Computed values

Calculations on the band of the O-H stretch of hydrogen-bonded OH bonded to three Mg (3 modes per cell) at the reacting site after the step O-H* + HfCl4 → O-HfCl3* + HCl on hydroxylated MgO(111) at a bridging-OH coverage of 13.1 per nm² (A_cell = 0.9 nm²) with r²SCAN+rVV10 (remark: the product may have lower forms) yield a mean internuclear distance r of the bonds taking part in the stretch of 0.964 Å, a bond-projected interatomic force constant in Cartesian coordinates of 47.6 eV/Å² and a d(H···Cl) of 2.26 Å.
Calculations on the bond-breaking step SiH3SiH2SiH2* → SiH2SiH2* + SiH3* on the Mo/Si-terminated (110) slab of tetragonal MoSi2 with harmonic transition-state theory on rev-vdW-DF2 (remark: this method missed its lab check on barriers) yield a log10 k_b (s⁻¹ per site, unit coverages) at 300 °C of 10.3.
With ωB97X-D3(BJ), we obtain for the gas-phase ligand exchange Rh(Me-amd)(CO)2 + SiH2Cl2 → RhCl(CO)2 + SiH2ClN(C(CH3)(NCH3))(CH3) (Me-amd: N,N'-dimethylacetamidinate) a distance between the newly bonded Rh and Cl atoms in the first product of 2.24 Å, a Rh–Cl Mayer bond order in the first product (new bond) of 0.84, a first product's Hirshfeld charge on rhodium of 0.27 e, a Si-N bond length in the second product (bond formed by the reaction) of 1.79 Å, a Mayer bond index for the Si-N bond formed in the second product of 1.37 and a net charge on Si in the second product from Hirshfeld population analysis of 0.33 e.
With HSE06 ΔSCF on r²SCAN+rVV10 geometries, we obtain for a Cl atom (bonded to Ga of the surface) of reacted Si2Cl6 (split into Cl5Si2 (on As) and Cl (on Ga)) on bare GaAs(110) (coverage 0.74 per nm²) (remark: its lab check passed, but had no case like this; other products may be lower) a BE(Cl 2p3/2) relative to E_vac of the surface prior to adsorption (single-line experimental calibration) of 202.86 eV.
With r²SCAN-D4//rev-vdW-DF2, we obtain for solid C3H9B3Cl9N3Si3 (SMILES Cl[Si](Cl)(Cl)CB1NB(C[Si](Cl)(Cl)Cl)NB(C[Si](Cl)(Cl)Cl)N1) (molecular crystal, SG R3c, 2 f.u./primitive cell) (remark: the same calculation in rev-vdW-DF2 missed its lab check on differences between like compounds; melting and decomposition are ignored) a decadic logarithm of the saturation pressure p_sat in Pa at 25 °C of -4.8, a decadic logarithm of the saturation pressure p_sat in Pa at 150 °C of 2.0, a decadic logarithm of the saturation pressure p_sat in Pa at 200 °C of 3.8, a decadic logarithm of the saturation pressure p_sat in Pa at 250 °C of 5.1 and a sublimation point at 1 Torr of 425 K.
With PBE0-D3(BJ) on r²SCAN+rVV10 geometries, we obtain for the reaction Si-O + CH3OH → Si-OCH3 + H-O of one molecule with one Si-O bond in porous low-k organosilicate glass (SiCOH) with two methyl groups per three Si atoms (simulated as Si27C18O45H54) (at one Si–O–Si linkage of 128°, 1.64 Å breaking bond selected for a low-energy saddle point, target Si bonded to 3 O and 1 C, leaving O to 2 Si) (remark: not checked against measurements; the glass is a bond-switching model) an encounter complex energy relative to the infinitely separated molecule and glass of -0.43 eV.
Calculations on gaseous BFCl (name: chlorofluoroboron) with binary-encounter-Bethe (BEB) theory on Hartree-Fock orbitals with an ωB97M-V threshold (remark: this method missed its lab check) yield a total electron ionization (EI) cross-section maximum of 5.54 Å².
With rev-vdW-DF2 on r²SCAN+rVV10 geometries, we obtain for one Cd atom on free-standing monolayer 1H-WS2 with two neighbouring S vacancies in the upper face (remark: the same calculation in r2SCAN+rVV10 missed its lab check) an E_b at the lowest-energy site, relative to the free atom (positive = bound) of -0.11 eV, a saddle-point energy for passing through, measured from the free-atom limit of 5.71 eV, an energy at the most stable site relative to an adatom on the pristine sheet of 0.27 eV and a ΔE_TS for passing through the sheet (ref. adatom on pristine sheet) of 5.87 eV.
Calculations on a single V atom adsorbed on Ru(0001) with a monolayer of H in the fcc hollow sites with rev-vdW-DF2 (remark: the same calculation in r2SCAN+rVV10 missed its lab check on metal adatoms) yield an energy of adsorption from the free atom (negative for stable adsorption) of -4.491 eV.
Calculations on N at the Σ17 (410)[001] symmetric tilt grain boundary in fcc Cu (interstitial, 3.79 solute atoms per nm²) with PBEsol + Landauer transport (remark: the same calculation in r2SCAN missed its lab check on pure metals' clean boundaries; may not be converged) yield a ΔRA relative to the clean boundary of 0.504 fΩ m², a specific resistance of 0.632 fΩ m², a mean electron reflectance of 41.9 % and a Landauer conductance per unit cross-sectional area of 0.6626 ×10¹⁵ S/m².
Calculations on the reaction SiH2Cl2* → SiH2Cl* + Cl* on Si-terminated NbSi2(10-12) precovered with 7.8 CH3O per nm² (1.53 nm² cell) with harmonic transition-state theory on rev-vdW-DF2 (remark: this method missed its lab check on clean surfaces' barriers; the surface itself rearranges; an adsorbed state may be short-lived; it may split as it lands; the layer rearranges into a higher form than its reference, and a lower one may exist; only an estimate, as no saddle converged; further bonds break past the saddle) yield a log10 of the forward rate constant in s⁻¹ at 200 °C of -4.6, a log10 of the forward rate constant in s⁻¹ at 300 °C of -2.0 and a log10 of the forward rate constant in s⁻¹ at 400 °C of -0.1.
With r²SCAN+rVV10//rev-vdW-DF2, we obtain for Al(CH3)3* → Al(CH3)2* + CH3* on rhodium(111) with a preadsorbed acac layer of 1.3 acac per nm² (1.57 nm² cell, acac: acetylacetonate) (remark: the same calculation in rev-vdW-DF2 missed its lab check on clean surfaces' barriers; the slab's lower magnetic state isn't used; the clean surface's cell may differ in width; the top lies below the separated reactants or products) a transition-state destabilization relative to the clean surface, both energies referenced to the gas (positive = less stable) of 0.06 eV.
With ωB97X-D3(BJ), we obtain for the reactant complex of the gas-phase protolysis Mo(OH)3F3 + H2O → Mo(OH)4F2 + HF (singlet) a Mo-F internuclear distance for the bond broken in going from reactants to products of 1.91 Å, a Mayer bond order of the Mo–F bond broken in the reaction of 0.74, a H-O internuclear distance for the bond broken in going from reactants to products of 0.97 Å, a Mayer bond order of the H–O bond broken in the reaction of 0.96, a Mo-O internuclear distance for the bond formed in going from reactants to products of 3.72 Å and a Mayer bond order of the Mo–O bond formed in the reaction of 0.00.
With r²SCAN (VASP), we obtain for Ga on B's site at the coherent twin boundary on (111) in BP (boron monophosphide) (F-43m, no. 216) (rotational twin, charge state 0) a net atomic charge of Ga from Bader analysis, site nearest the fault plane of 0.7 e, a minimum Ga–P separation for the site nearest the fault plane of 2.196 Å, an off-center displacement of Ga at the site closest to the fault plane of 0.01 Å, a net atomic charge of Ga from Bader analysis, far from the fault of 0.8 e, a shortest Ga–P bond length far from the fault of 2.194 Å and a Ga off-site displacement (far from the fault plane) of 0.00 Å.
With r²SCAN, we obtain for an O atom (bonded to 1 Ga and 3 Zn; 3.43 Å from the defect) at interstitial H (charge -1; as H on metal; nearest metals Zn at 1.7 Å, Zn at 1.7 Å, Ga at 2.6 Å, Ga at 3.0 Å and Zn at 3.4 Å) in amorphous Ga-Zn-O with Ga:Zn = 1:1 (remark: such values missed their lab check; a learned potential made the glass; the structure isn't a minimum in HSE06; usually not the lowest form at this charge) a C_Q (e²qQ/h) of ¹⁷O of 3.19 MHz and a quadrupole asymmetry parameter η of 0.19.
With r²SCAN, we obtain for a Ga atom (bonded to 4 O; to 5 O without the defect; 3.77 Å from the defect) at an O vacancy (charge 0; the missing O was bonded to 3 Ga; nearest metals Ga at 1.5 Å, Ga at 1.8 Å, Ga at 2.4 Å, Zn at 3.2 Å and Ga at 3.5 Å) in amorphous Ga-Zn-O with Ga:Zn = 5:1 (remark: such values missed their lab check; a learned potential made the glass) a nuclear quadrupole coupling constant C_Q of ⁷¹Ga of 23.1 MHz and a quadrupole asymmetry parameter η of 0.72.
With rev-vdW-DF2, we obtain for the surface reaction cyclo[C(CH3)(SiH)CHCHCHCH]* → cyclo[C(CH3)(Si)CHCHCHCH]* + H* over the Si-terminated (210) facet of HfSi (axes b < c < a) a d(Si–H) at the transition state for the bond being cleaved of 2.21 Å, a TS imaginary mode frequency with a frozen slab (absolute value) of 617 cm⁻¹, a net Bader charge of the adsorbate at the transition state of -0.79 e and a zero-point energy correction to the forward activation energy of -0.08 eV.
With r²SCAN, we obtain for an O vacancy with added F near the interface of amorphous ZrO2 on amorphous Al2O3 (0.1 Å into the amorphous Al2O3 from interface 1) (remark: one site in one model; a nearby site is lower; a lower state of another sort isn't counted; not checked against measurements) a F binding energy at fixed charge state q = 0 (free-atom reference, positive = bound) of 6.80 eV.
Calculations on the ligand transfer F* + Ti(NMe2)4 → NMe2* + TiF(NMe2)3, which hands NMe2 to a top Hf atom (originally bonded to 6 F) on HfF4 surface with (100) orientation (A = 1.52 nm² per surface cell) with ωB97M-V//r²SCAN+rVV10 (remark: not checked against measurements) yield a ΔE_ads before reaction (negative if bound) of -2.02 eV, a reaction energy from the separated reactants to the separated products of -0.52 eV, an E(adsorbed products) − E(separated reactants) of -1.97 eV and a reaction energy of the product desorption step of 1.44 eV.
Calculations on interstitial Zn in Ga3AlP4 (P-43m) (an ordered alloy, with the pure elements as reservoirs) with r²SCAN with HSE06 band edges (remark: a lower state may be missing; not checked against measurements) yield an energy of defect formation with the Fermi level at the gap centre of 2.62 eV and a lowest-formation-energy charge state at midgap of 2 e.
With r²SCAN+rVV10, we obtain for polar orthorhombic (Pca21) HfO2 with Mg on 6.25% of the cation sites and Nb on 12.5% of the cation sites (stress-free, one quasi-random Hf26Nb4Mg2O64 cell) (remark: not checked against measurements) a calculated energy band gap (counting any defect levels) of 3.2 eV.
Calculations on substitutional Li on the Zn site (Li(Zn)) in MgZnSe2 (P-4m2, no. 115) (ordered alloy, chemical potentials referenced to the elemental phases) with r²SCAN+rVV10 with HSE06 band edges (remark: not checked against measurements) yield an energy of defect formation with the Fermi level at the gap centre of -0.35 eV and a lowest-formation-energy charge state at midgap of -1 e.
Calculations on the Si–Lu complex (Si(Hf)–Lu(Hf)) in m-hafnium(IV) oxide (charge -1, atom: Si with 4 O at 1.63 to 1.71 Å, part of the defect) with HSE06 ΔSCF on r²SCAN geometries (remark: such values missed their lab check; the frozen core may make Si's shifts 10 to 20% too large) yield a Si 2p binding energy minus that of silicon substituting for hafnium in charge state 0 of -0.36 eV.
With r²SCAN-D4/SMD//B3LYP-D4 with no outer waters, we obtain for [Ti(H2O)6]³⁺ + C2H3O2⁻ ⇌ [Ti(C2H3O2)(H2O)5]²⁺ + H2O in water (ligand, in any protonation state: acetate) (remark: the same calculation in ωB97M-V/SMD missed its lab check; the method's mean absolute error on like measurements is 10.1 log units) a log₁₀ K_bind (25 °C) of 16.2.
Calculations on Nb on Ga's site in beta-Ga2O3 (C2/m) (octahedral Ga site, charge +1, 1 unpaired electron, no free-carrier scattering, 1e20 defects/cm³, averaged over directions) with HSE06 (partly with r²SCAN force constants) + T-matrix and Boltzmann transport (remark: the same calculation in r2SCAN missed its lab check on dopants that give free carriers; the defect's scattering is probably a little low; leaves out scattering by the defect's spin or reorientation) yield a κ_L (300 K, defect IFC perturbation only) of 15.3 W m⁻¹ K⁻¹.
With HSE06-D3(BJ)//r²SCAN+rVV10, we obtain for the etch step (*O)2SiF2 + H2O(g) → (*O)SiF2(OH) + *OH (H2O breaking the Si-O back bond; once the site has reacted with 2 HF) on bare α-quartz SiO2(0001), closed by siloxane bridges (A = 1.44 nm² per surface cell) (remark: r2SCAN+rVV10 missed its lab check on barriers) a barrier height measured from the adsorbed state of 1.03 eV, a relative energy of the transition state, with the separated reactants as zero of 0.76 eV and a transition-state energy relative to the final state, E_TS − E_FS of 0.85 eV.
Calculations on one impact of a neutral 25 eV Ar atom on clean (100) surface of germanium with buckled dimers in a p(2×2) arrangement (normal incidence aimed 1.00 Å from one Ge and 1.57 Å from another, these lying 1.6 Å and 3.0 Å below the top respectively, slab at 0 K, at F_max on the projectile) with PBEsol on r²SCAN geometries (remark: not checked against measurements; one trajectory, not a mean) yield a potential energy with respect to the substrate at rest and the projectile at infinite separation of 10.38 eV.
With r²SCAN+rVV10, we obtain for the band of the umbrella of CH3 bonded to N (2 modes per cell) at the reacting site after the step Si-H* + Mo(NtBu)2(NMe2)2 → Si-Mo(NtBu)2(NMe2)* + HNMe2 on H–Si(100)(2×1) with one Si–H bond per dimer atom (A_cell = 1.2 nm²) (remark: the product may have lower forms) a mean harmonic wavenumber weighted by IR intensity of 1422 cm⁻¹ and an ω_harm (D in place of H) of 1061 cm⁻¹.
With r²SCAN, we obtain for cubic BN (F-43m) with Ge/(Ge+B) = 6.25% (5.3×10²¹ cm⁻³) (regularly spaced neutral dopants, constrained to the pristine r2SCAN cell, no SO coupling) (remark: the same calculation in HSE06 missed its lab check) an optical effective mass of the undoped host in the rigid-band approximation at the same electron concentration of 0.481 m_e and an unscreened plasma energy of the undoped host in the rigid-band approximation at the same electron concentration of 3.90 eV.
With CCSD(T) with measured sublimation enthalpies and rev-vdW-DF2's formation energy of the solid, we obtain for the reaction 5 Ti(N(CH3)2)2Cl2(g) + 13 SiH3CH3(g) → Ti5Si3(s) + 10 CH3NCH2(g) + 10 SiH3Cl(g) + 3 H2(g) + 13 CH4(g) a reaction enthalpy at 298 K of 11.14 eV.
With HSE06 ΔSCF on r²SCAN geometries, we obtain for an O atom (of a hydroxyl; neighbours Ga at 1.90 Å (which has 4 O), Zn at 2.20 Å (4 O), In at 2.34 Å (6 O); H at 0.979 Å; 0.98 Å from the defect) at two interstitial H from a split H2 (charge 0; as one H on metal and a hydroxyl; the metals nearest to either H are Zn at 1.6 Å, Zn at 1.9 Å, Ga at 2.3 Å, Zn at 2.5 Å and In at 2.7 Å) in amorphous indium gallium zinc oxide with an atomic ratio of In:Ga:Zn = 3:1:2 (remark: a learned potential made the glass; includes a lasting rearrangement of the glass) an O 1s chemical shift in binding energy, referenced to the average of all O sites in the defect-free film of 2.50 eV.
With LAK on r²SCAN geometries, we obtain for an O atom (bonded to 2 In and 1 Ga; 3.05 Å from the defect) at an O vacancy holding one H (charge -1; as H on metal; the missing O was bonded to 1 In and 2 Ga; nearest metals Ga at 1.7 Å, In at 1.8 Å, Ga at 2.2 Å, Ga at 3.2 Å and Ga at 3.3 Å) in amorphous In-Ga oxide (In:Ga = 1:5) (remark: such values missed their lab check; a learned potential made the glass; metals trap two of the electrons, and in HSE06 such forms are almost never as stable as charge +1) a C_Q (e²qQ/h) of ¹⁷O of 4.46 MHz.